{"formula": "Ba3SnO", "sg": "P6_3/mmc, No. 194", "xc": "r²SCAN+rVV10", "magnetic moment per atom [Bohr magnetons per atom]": 0.0}
{"formula": "ScCrO3", "sg": "R3c", "xc": "HSE06 hybrid DFT", "magnetic moment per atom [Bohr magnetons per atom]": 0.0}
{"formula": "Cu3Ga", "sg": "P6_3/mmc, No. 194", "xc": "r2SCAN meta-GGA", "magnetic moment per atom [Bohr magnetons per atom]": 0.0}
{"formula": "NpZrN2", "sg": "R-3m, No. 166", "xc": "r2SCAN meta-GGA", "magnetic moment per atom [Bohr magnetons per atom]": 0.0}